Calculated properties

DFT-r2SCAN gives substitutional Cd on the In site (site 2 of 2) in In3Ga2N5 (space group I-4m2) (1-in-15 replacement) an a of 3.372 angstrom, a unit cell dimension c of 24.29 angstrom, an average of the 4 shortest interatomic distances from the doping site of 2.220 angstrom and a change in cell volume per atom of 0.129 %. DFT-HSE06 predicts that SrHOBr (space group P63mc) has an a of 4.199 angstrom, a unit cell dimension c of 10.67 angstrom, a D_calc of 3.762 g/cm3, an average nearest-neighbour interatomic distance of 1.846 angstrom and a minimum nearest-neighbour distance of 0.964 angstrom. r²SCAN+rVV10 predicts that Pt2Se3Te (space group P2/m) has an a of 6.599 angstrom, a unit-cell parameter b of 3.813 angstrom, a unit cell dimension c of 10.52 angstrom, a D_calc of 9.469 g/cm3, an average nearest-neighbour interatomic distance of 2.545 angstrom and a lattice parameter β (conventional cell) of 90.77 °. DFT-r2SCAN gives substitutional P on the Ge site (site 1 of 6) in Ge3Si (space group R3m) (1-in-24 replacement) an a of 3.968 angstrom, a unit cell dimension c of 38.80 angstrom, an average of the 4 shortest interatomic distances from the doping site of 2.420 angstrom and a change in cell volume per atom of 0.021 %. DFT-r2SCAN predicts that MoNi7 (space group Fm-3m) has an a of 7.078 angstrom. DFT-r2SCAN predicts that Y3Al2 (space group P4/mbm) has an a of 7.941 angstrom and a unit cell dimension c of 4.258 angstrom. DFT-PBEsol predicts that In substituting for Sn in SnGeSeTe (space group Cc) (1 in 8) has an a of 8.620 angstrom, a unit-cell parameter b of 8.390 angstrom, a unit cell dimension c of 7.337 angstrom, an average of the 6 shortest interatomic distances from the doping site of 3.035 angstrom and a change in cell volume per atom of -0.444 %. DFT-r2SCAN gives Ru substituting for Rh in Rh2Cu2Zn3 (space group R-3m) (12.5% Ru) an a of 4.153 angstrom, a unit cell dimension c of 18.14 angstrom, an average of the 14 shortest interatomic distances from the doping site of 2.737 angstrom and a change in cell volume per atom of 0.080 %. DFT-PBEsol gives Mn6Cu5AuGa6 (space group P-62m) (pair in the far arrangement) an a of 7.169 angstrom, a unit cell dimension c of 10.60 angstrom and a minimum distance between the two gold atoms of 5.298 angstrom. DFT-r2SCAN predicts that In substituting for Pb (site 3 of 3) in Pb3CdS2Te2 (space group Pm) (16.7% In) has an a of 7.411 angstrom, a unit-cell parameter b of 4.396 angstrom, a unit cell dimension c of 7.598 angstrom, an average of the 6 shortest interatomic distances from the doping site of 3.084 angstrom and a change in cell volume per atom of -0.530 %. r²SCAN+D3(BJ) gives Ta2CSe2 (space group C2/m) an a of 5.754 angstrom, a unit-cell parameter b of 3.319 angstrom, a unit cell dimension c of 9.254 angstrom, a D_calc of 10.22 g/cm3, an average nearest-neighbour interatomic distance of 2.382 angstrom and a Se–neighbour distance averaged over the 3 closest atoms of 2.606 angstrom. DFT-PBEsol gives HfCo3Al2 (space group P-3m1) an a of 4.144 angstrom and a unit cell dimension c of 10.18 angstrom. DFT-r2SCAN predicts that Li substituting for Ga (5-fold site) in LaZnGa3 (space group I4mm) (1 in 15) has an a of 4.340 angstrom, a unit cell dimension c of 10.49 angstrom, an average of the 5 shortest interatomic distances from the doping site of 2.519 angstrom and a change in cell volume per atom of -0.448 %. DFT-r2SCAN predicts that O substituting for N (site 5 of 5) in In4GaN5 (space group R3m) (1 in 15) has an a of 3.468 angstrom, a unit cell dimension c of 42.74 angstrom, an average of the 4 shortest interatomic distances from the doping site of 2.153 angstrom and a change in cell volume per atom of 0.529 %. DFT-r2SCAN gives MgCuSi (space group P31m) an a of 6.245 angstrom and a unit cell dimension c of 4.016 angstrom. DFT-HSE06 gives Bi substituting for P in MgGeP2 (space group I-42d) (1 in 20) an a of 5.798 angstrom, a unit cell dimension c of 10.70 angstrom, an average of the 4 shortest interatomic distances from the doping site of 2.723 angstrom and a change in cell volume per atom of 2.035 %.